DFT (r2SCAN) run on Co2MnHf (Fm-3m, #225) finished: Re(ε) at 633 nm = 13, ε_2 at 633 nm = 22
DFT (r2SCAN) run on RhMgDy4 (F-43m, #216) finished: Re(ε) at 633 nm = -0.29, ε_2 at 633 nm = 19
DFT (r2SCAN) run on Al2Au4Cu3 (C2/m, #12) finished: Re(ε) at 633 nm = -14, ε_2 at 633 nm = 11
DFT (r2SCAN) run on BaRh2P4 (I4/mmm) finished: Re(ε) at 633 nm = 2.1, ε_2 at 633 nm = 12
DFT (r2SCAN) run on GaPdCoTi (F-43m, #216) finished: Re(ε) at 633 nm = 13, ε_2 at 633 nm = 18
DFT (r2SCAN) run on In3AgAc2 (Cm, #8) finished: Re(ε) at 633 nm = 2.4, ε_2 at 633 nm = 21
DFT (r2SCAN) run on Sr2MgReO6 (C2/m) finished: Re(ε) at 633 nm = 4.2, ε_2 at 633 nm = 0.04
DFT (r2SCAN) run on Ti2Ni3CuAl2 (P3m1) finished: Re(ε) at 633 nm = 10, ε_2 at 633 nm = 30
DFT (r2SCAN) run on Al2Cu4Sr3 (C2/m, #12) finished: Re(ε) at 633 nm = -11, ε_2 at 633 nm = 11
DFT (r2SCAN) run on GaY3O (Pm-3m, #221) finished: Re(ε) at 633 nm = -14, ε_2 at 633 nm = 31
DFT (r2SCAN) run on ScIrPdIn (F-43m) finished: Re(ε) at 633 nm = -1.3, ε_2 at 633 nm = 11
DFT (r2SCAN) run on AgPd2Ca2 (C2/c, #15) finished: Re(ε) at 633 nm = -4.3, ε_2 at 633 nm = 12
DFT (r2SCAN) run on Al2BaSi2 (I4/mmm, #139) finished: Re(ε) at 633 nm = 18, ε_2 at 633 nm = 11
DFT (r2SCAN) run on CuPt3Ca2Sb4 (P-4m2, #115) finished: Re(ε) at 633 nm = -2.0, ε_2 at 633 nm = 8.0
DFT (r2SCAN) run on D024 HfPd3 (P63/mmc) finished: Re(ε) at 633 nm = 27, ε_2 at 633 nm = 26
DFT (r2SCAN) run on dinickel boride (C2/m, #12) finished: Re(ε) at 633 nm = -5.3, ε_2 at 633 nm = 20
DFT (r2SCAN) run on Al7Au3Er (R-3c, #167) finished: Re(ε) at 633 nm = 9.0, ε_2 at 633 nm = 33
DFT (r2SCAN) run on ScCuTlS3 (P21/m, #11) finished: Re(ε) at 633 nm = 6.8, ε_2 at 633 nm = 1.8
DFT (r2SCAN) run on Al2AuRh (Cm, #8) finished: Re(ε) at 633 nm = 4.8, ε_2 at 633 nm = 21
DFT (r2SCAN) run on Ca3CuAl3Ge2 (P-62m) finished: Re(ε) at 633 nm = 1.1, ε_2 at 633 nm = 29
DFT (r2SCAN) run on AuFe2MnN (P4/mmm, #123) finished: Re(ε) at 633 nm = 4.1, ε_2 at 633 nm = 19
DFT (r2SCAN) run on InAu5Pd2 (Pbam, #55) finished: Re(ε) at 633 nm = -8.7, ε_2 at 633 nm = 12
r2SCAN+rVV10 run on SnLa4As2S (P2/m, #10) finished: Re(ε) at 633 nm = 6.0, ε_2 at 633 nm = 7.5
DFT (r2SCAN) run on PtCa4Ge3 (Pmm2, #25) finished: Re(ε) at 633 nm = 5.7, ε_2 at 633 nm = 11